Calculated properties

## Ti2WCo3AlGe2 (Pm)
BEEF-vdW results
remark: doubtful: it includes the strain energy of another functional's geometry
formation energy: -0.28 eV per atom

## Mn3Cr5 (Im-3m, no. 229)
GGA-PBEsol results
formation energy: 0.02 eV per atom

## CsVAs2S7 (C2, no. 5)
r²SCAN results
formation energy: -0.60 eV per atom

## K2Cu (P6/mmm, no. 191)
GGA-PBEsol results
formation energy: 0.57 eV per atom

## PtNiAl2 (I-4m2)
r²SCAN results
formation energy: -0.82 eV per atom

## Ti6SiC2 (P-6, no. 174)
MS-B86bl results
formation energy: -0.51 eV per atom

## Cs2NbCl4I2 (I4/mmm, no. 139)
LDA results
formation energy: -1.70 eV per atom

## W3GaC2 (P6_3/mmc, no. 194)
PET-OMAD-S (machine-learned potential) results
formation energy: 0.08 eV per atom

## InGa5PSb5 (P3m1, no. 156)
vdW-DF2 results
formation energy: -0.15 eV per atom

## YbPd3B2 (P6/mmm)
GGA-PBEsol results
remark: doubtful: two programs disagree under PBEsol
formation energy: -0.39 eV per atom

## Mn2Ir4GaAl (P4/mmm, no. 123)
PET-OMat-S (machine-learned potential) results
formation energy: -0.49 eV per atom

## Zn5HgSiO8 (Immm)
GGA-PBEsol results
formation energy: -1.45 eV per atom

## LaAuZnAs2 (P3m1, no. 156)
r²SCAN results
formation energy: -0.82 eV per atom

## C7H9N (Fdd2, no. 43)
MS1 results
remark: doubtful: it includes the strain energy of another functional's geometry
formation energy: -0.14 eV per atom

## Sn3As2Se6 (P-3)
LDA results
remark: doubtful: it includes the strain energy of another functional's geometry
formation energy: -0.17 eV per atom

## Na2La2BiCl5 (I4/mmm, no. 139)
r²SCAN-L results
remark: doubtful: it includes the strain energy of another functional's geometry
formation energy: -1.86 eV per atom